First-principles data

TaRh2Pt (space group P4/mmm)
functional: r2SCAN
Ta 5d PDOS per atom integrated over occupied states: 3.7
barycentre of the filled part of the Ta 5d band referenced to the Fermi energy: -3.74 eV
Rh 4d PDOS per atom integrated over occupied states: 8.2
barycentre of the filled part of the Rh 4d band referenced to the Fermi energy: -3.12 eV
Pt 5d PDOS per atom integrated over occupied states: 8.8
barycentre of the filled part of the Pt 5d band referenced to the Fermi energy: -4.31 eV

Ca4SbS2 (space group Cmcm)
functional: r2SCAN+rVV10
Sb 5s PDOS per atom integrated over occupied states: 1.8
centre of gravity of the occupied Sb 5s states with respect to the top of the valence band: -8.91 eV
Sb 5p PDOS per atom integrated over occupied states: 5.0
centre of gravity of the occupied Sb 5p states with respect to the top of the valence band: -2.00 eV
S 3p PDOS per atom integrated over occupied states: 5.4
centre of gravity of the occupied S 3p states with respect to the top of the valence band: -4.11 eV

Sc2FePt3Si4 (space group P-4m2)
functional: r2SCAN
Si 3p PDOS per atom integrated over occupied states: 3.0
barycentre of the filled part of the Si 3p band referenced to the Fermi energy: -4.35 eV

Ca2ZnSb2 (space group Ibam)
functional: r2SCAN+rVV10
Zn 3d PDOS per atom integrated over occupied states: 10
barycentre of the filled part of the Zn 3d band referenced to the Fermi energy: -7.77 eV
Sb 5s PDOS per atom integrated over occupied states: 1.8
barycentre of the filled part of the Sb 5s band referenced to the Fermi energy: -9.20 eV
Sb 5p PDOS per atom integrated over occupied states: 4.8
barycentre of the filled part of the Sb 5p band referenced to the Fermi energy: -2.15 eV

Ta6Mo2Rh (space group C2/m)
functional: r2SCAN
Ta 5d PDOS per atom integrated over occupied states: 3.9
barycentre of the filled part of the Ta 5d band referenced to the Fermi energy: -2.31 eV
Mo 4d PDOS per atom integrated over occupied states: 5.4
barycentre of the filled part of the Mo 4d band referenced to the Fermi energy: -2.17 eV
Rh 4d PDOS per atom integrated over occupied states: 8.1
barycentre of the filled part of the Rh 4d band referenced to the Fermi energy: -3.61 eV

KH2PO4 (space group P21)
functional: r2SCAN
K 3p PDOS per atom integrated over occupied states: 6.0
centre of gravity of the occupied K 3p states with respect to the top of the valence band: -10.64 eV
H 1s PDOS per atom integrated over occupied states: 0.4
centre of gravity of the occupied H 1s states with respect to the top of the valence band: -7.39 eV
P 3p PDOS per atom integrated over occupied states: 1.1
centre of gravity of the occupied P 3p states with respect to the top of the valence band: -4.92 eV

C3H6KNO5 (space group P21/c)
functional: r2SCAN+rVV10
K 3p PDOS per atom integrated over occupied states: 6.0
centre of gravity of the occupied K 3p states with respect to the top of the valence band: -11.01 eV
C 2p PDOS per atom integrated over occupied states: 2.2
centre of gravity of the occupied C 2p states with respect to the top of the valence band: -5.31 eV
O 2p PDOS per atom integrated over occupied states: 4.8
centre of gravity of the occupied O 2p states with respect to the top of the valence band: -3.16 eV

Li2Ba4Cd3As6 (space group Cmcm)
functional: r2SCAN+rVV10
As 4p PDOS per atom integrated over occupied states: 4.7
centre of gravity of the occupied As 4p states with respect to the top of the valence band: -1.96 eV